Task: estimate the r2SCAN result for a C dangling bond (backed by three Si, a C adatom over a second-layer C) near the interface of nitrided SiO2 on the polar faces of 4H-SiC (0.5 Å into the amorphous SiO2 from interface 1, the Si face, (0001), of 4H-SiC against nitrided SiO2, total charge +1, reaction: C-H + H in a bond of the channel → bare C + H2) (remark: one path at one site in one model; the bonds that change differ from those named; an end point may not be fully relaxed; more than one step, with one saddle converged; the same calculation in HSE06 missed its lab check).
Answer: energy of the transition state relative to the neutral dangling bond alone, H2 in the gas and a hole at the valence edge of 4H-SiC -0.67 eV